Within r2SCAN-D4//ωB97X-D3(BJ), the gas-phase dissociative electron attachment e⁻ + ZrCl4(OMe2) → ZrCl3(OMe2) + Cl⁻ (remark: not checked against measurements) is found to have a thermochemical reaction threshold ΔE(0 K) of 1.20 eV.
Within PBE0-D3(BJ)//ωB97X-D3(BJ), the gas-phase dissociative electron attachment e⁻ + GeO(OH)2 → GeO(OH) + OH⁻ (remark: not checked against measurements) is found to have a thermochemical reaction threshold ΔE(0 K) of 2.15 eV.
the gas-phase dissociative ionization e⁻ + Zn(OMe)2 → Zn(OMe)⁺ + OCH3 + 2 e⁻ was studied in B2GP-PLYP-D3(BJ)//ωB97X-D3(BJ) (remark: not checked against measurements), where its thermochemical reaction threshold ΔE(0 K) equals 11.90 eV.
Within CCSD(T)//ωB97X-D3(BJ), the gas-phase dissociative ionization e⁻ + Ge(OMe)3 → Ge(OMe)2⁺ (rearranged) + OCH3 + 2 e⁻ (remark: not checked against measurements) is found to have a thermochemical reaction threshold ΔE(0 K) of 10.56 eV.
Within r2SCAN-D4//ωB97X-D3(BJ), the gas-phase dissociative ionization e⁻ + MoHF3 → MoHF2⁺ + F + 2 e⁻ (remark: not checked against measurements) is found to have a thermochemical reaction threshold ΔE(0 K) of 14.25 eV.
the gas-phase dissociative electron attachment e⁻ + GeMeBr3 → GeBr3 + CH3⁻ was studied in B2GP-PLYP-D3(BJ)//ωB97X-D3(BJ) (remark: not checked against measurements), where its thermochemical reaction threshold ΔE(0 K) equals 3.20 eV.
electron-impact ion-pair formation from gas-phase AlFBr giving AlBr⁺ and F⁻ was studied in ωB97M-V//ωB97X-D3(BJ) (remark: not checked against measurements), where its thermochemical reaction threshold ΔE(0 K) equals 10.22 eV.
dissociative electron capture by gaseous InHF to give InF + H⁻ was studied in B2GP-PLYP-D3(BJ)//ωB97X-D3(BJ) (remark: not checked against measurements), where its thermochemical reaction threshold ΔE(0 K) equals 0.05 eV.